DFT results

When monoclinic Sn₄Pb₄S₂Te₃Se₃ (P2/m, no. 10) is calculated with PBE0 (remark: doubtful: it includes the strain energy of another functional's geometry), the energy of mixing from Pb2Sn2SSe3 and Pb2Sn2STe3 in the R-3m structure is 18.73 meV/atom.